Crystal, Symmetry, Theory, Result
WIr8Tl, "Cmcm, #63", r²SCAN, V/N 16 Å³ per atom
HgBeS2, "I-42d, #122", r²SCAN+rVV10, shear modulus G 34 GPa; elastic modulus (E) 90 GPa